[HSE06 on r2SCAN geometries] amorphous indium gallium zinc oxide with an atomic ratio of In:Ga:Zn = 5:1:3, Zn atom (bonded to 4 O; to 5 O without the defect; 2.74 Å from the defect) at an O vacancy with one H 2.5 Å away (charge -1; as H on metal; the missing O was bonded to 2 In, 1 Ga and 1 Zn; the metals nearest to the vacant site are In at 1.8 Å, In at 1.9 Å, In at 2.7 Å, In at 3.3 Å and Ga at 3.6 Å) (remark: such values missed their lab check; a learned potential made the glass; it may ionize in a larger cell; metals trap two of the electrons, and in HSE06 such forms are almost never as stable as charge +1; the sign means little, as η is near 1): QCC C_Q for Zn-67 = -20.8 MHz
[optB88-vdW//rev-vdW-DF2] the reaction HCHO* → HCO* + H* on Ru(0001) precovered with 2.0 CH2CHCHCH2 per nm², 1.02 nm² cell (remark: the same calculation in rev-vdW-DF2 missed its lab check on clean surfaces' barriers; an adsorbed state may be short-lived): E_TS − E(separately adsorbed products) = 0.63 eV